{"formula": "Tl2CuAgS2", "sg": "P-4m2", "xc": "r2SCAN+rVV10", "remark": "doubtful: the cell and its end members may not have kept one structure", "energy of mixing from TlCuS and TlAgS in the P4/nmm structure [meV/atom]": 50.81}
{"formula": "α-mercury(II) sulfide", "xc": "HSE", "computed band gap [eV]": 2.49, "measured": "band gap = 2.0 eV (red form)"}
{"formula": "Y2CoRh2Ge", "sg": "C2/m, No. 12", "xc": "WC", "remark": "doubtful: it includes the strain energy of another functional's geometry", "energy of mixing from Y2Rh3Ge and Y2Co3Ge in the R-3m structure [meV/atom]": -0.875}
{"formula": "Ga4AlP4Sb", "sg": "Imm2", "case": "-3% biaxial strain in the (001) plane", "xc": "HSE", "computed smallest direct gap [eV]": 1.339, "energy relative to the unstrained cell [meV/atom]": 17.58, "mean in-plane stress, positive in tension [GPa]": -4.438}
{"formula": "BaAu2O2", "sg": "I4_1/amd, No. 141", "xc": "GGA-PBEsol", "formation energy [eV per atom]": -1.15}
{"formula": "ZnGa2Te2Se2", "sg": "C2", "xc": "PBEsol+U+D3(BJ)-ATM", "mean electron effective mass [electron masses]": 0.19}
{"formula": "Th4N4BrF3", "sg": "I4mm, No. 107", "xc": "r2SCAN+SOC", "remark": "doubtful", "hole mass (harmonic mean over directions) [m_e]": 1.204}
{"formula": "zinc telluride (ZnTe)", "sg": "F-43m, No. 216", "case": "+2.25% shear deformation between [001] and [110]", "xc": "r²SCAN", "energy relative to the unstrained cell [meV/atom]": 1.518, "shear stress [GPa]": 0.757}